Sn_i in amorphous Ta2O5, net charge +3, mean of per-cell minimum-energy sites; r2SCAN meta-GGA (remark: this method missed its lab check; a learned potential made the glass); first-neighbour distance of the Sn atom 2.06 Å
W (Im-3m, no. 229), Sn_W at a ⟨100⟩-type edge dislocation, ⟨100⟩(011) slip system, dislocation line along ⟨011⟩, one defect every 8.9 Å along the dislocation; DFT (PBEsol); nearest-neighbor distance of Sn in the bulk 2.79 Å; Löwdin charge of Sn in the bulk -0.30 e
amorphous SiOCN with 11% H and one added Sn atom, net charge +1, mean of per-cell minimum-energy sites; r2SCAN meta-GGA (remark: this method missed its lab check; the glass is a bond-switching model); first-neighbour distance of the Sn atom 2.36 Å